{"formula": "monoclinic Br2Cl4Rb2Zr", "sg": "C2/m", "case": "In_{Zr}, 1 out of 4", "xc": "MS-B86bl", "highest spin moment of any atom [Bohr magnetons]": 0.122}
{"formula": "triclinic AgBr5ClKRe", "sg": "P1", "xc": "r²SCANh", "highest spin moment of any atom [Bohr magnetons]": 2.590}
{"formula": "orthorhombic O8TiVW2", "sg": "Pmm2", "xc": "r²SCAN", "highest spin moment of any atom [Bohr magnetons]": 1.896}
{"formula": "tavorite FLiO4PV", "case": "Mo_{V} (site 1 of 2), x_Mo = 16.7%", "xc": "r²SCAN+D3(BJ)-ATM", "remark": "doubtful: differences from other cells or methods may come from unequal k-meshes, smearings or other settings", "highest spin moment of any atom [Bohr magnetons]": 1.921}